Calculated properties

WC run on tetragonal RhMoHfTa (space group P4mm, no. 99) (remark: doubtful) finished: average v_F = 3.231 10⁵ m/s
r2SCAN-L run on hexagonal AlPt3 (space group P-6m2, no. 187), fixed Au3Al cell (remark: doubtful) finished: average v_F = 5.459 10⁵ m/s
HSE06 run on tetragonal Zn2TiSb (space group P4/mmm, no. 123) (remark: doubtful) finished: average v_F = 5.866 10⁵ m/s
LDA run on tetragonal Al2AgZn (space group P4/mmm, no. 123) (remark: doubtful) finished: average v_F = 10.85 10⁵ m/s
HISS run on beta-zirconium monosilicide (space group Cmcm, no. 63) (remark: doubtful) finished: average v_F = 5.954 10⁵ m/s
WC run on orthorhombic SnAs3 (space group Pmm2, no. 25) (remark: doubtful) finished: average v_F = 5.842 10⁵ m/s
LDA run on AuSn (space group P-6m2), on the lattice of AuAl (remark: doubtful) finished: average v_F = 9.806 10⁵ m/s
LDA run on MnAgZnIn (space group P4mm), -2.25% uniaxial strain along [110], other dimensions held finished: average v_F = 4.684 10⁵ m/s, max. atomic spin moment m_s = 3.502 μ_B
HSE06 run on NiAs-type scandium monotelluride, ε_biax = -1% in the (11-20) plane (remark: doubtful) finished: average v_F = 4.668 10⁵ m/s
r²SCAN run on tetragonal AlIn2 (space group P4/mmm, no. 123) (remark: doubtful) finished: average v_F = 9.962 10⁵ m/s
PBEsol run on Sc2RuPd (space group P4/mmm) (remark: doubtful) finished: average v_F = 4.955 10⁵ m/s
r2SCAN+SOC run on tetragonal AgLiZrHf (space group P4mm, no. 99) (remark: doubtful) finished: average v_F = 4.389 10⁵ m/s
MS-B86bl run on tetragonal PdZr (space group P4/nmm, no. 129), fixed TaPd cell (remark: doubtful) finished: average v_F = 3.614 10⁵ m/s
HSE06 run on tetragonal AuNbTiSc (space group P4mm, no. 99) (remark: doubtful) finished: average v_F = 3.874 10⁵ m/s
LDA run on RbAs (space group Cmcm) (remark: doubtful: the k-mesh, or the interpolation on it, may be too coarse) finished: average v_F = 4.627 10⁵ m/s
PBEsol run on tetragonal PtTa2W (space group P4/mmm, no. 123), fixed WMo2Pt cell (remark: doubtful) finished: average v_F = 4.640 10⁵ m/s, elastic stiffness constant C11 = 337.4 GPa